Calculated properties

Formula & System & Theory & Result \\
\hline
the second intermediate in the aqueous cleavage of the Ge-Si bond of Ge(OH)3-SiH3 (a cluster model of SiGe) by water (helped by NH3) & 3 further explicit waters, etchant at 1 mol/L, associative path; at this point: with the bond broken and a new group on the center & ωB97M-V/SMD//B3LYP-D4 & IAO charge on the central Ge atom 1.78 e; partial charge on the leaving silicon from intrinsic atomic orbital analysis -0.25 e \\
second transition state in the aqueous cleavage of the Ge-Ge bond of GeH(GeH3)2-GeH3 (a cluster model of germanium) by water (helped by NH3) & 3 further explicit waters, etchant at 1 mol/L, direct path with no adduct; at this point: H transfer & ωB97M-V/SMD//B3LYP-D4 & IAO charge on the central Ge atom 0.56 e; partial charge on the leaving germanium from intrinsic atomic orbital analysis -0.06 e \\